* amorphous InGaZnO4, O atom (bonded to 1 In and 2 Ga; 3.69 Å from the defect) at interstitial H (charge -1; as a hydroxyl; nearest metals Ga at 2.5 Å, Ga at 2.5 Å, Zn at 2.6 Å, Zn at 3.0 Å and In at 3.3 Å): LAK on r2SCAN geometries (remark: such values missed their lab check; a learned potential made the glass; it may ionize in a larger cell; metals trap two of the electrons, and in HSE06 such forms are almost never as stable as charge +1; includes a lasting rearrangement of the glass; the sign means little, as η is near 1) NQCC C_Q for ¹⁷O -3.97 MHz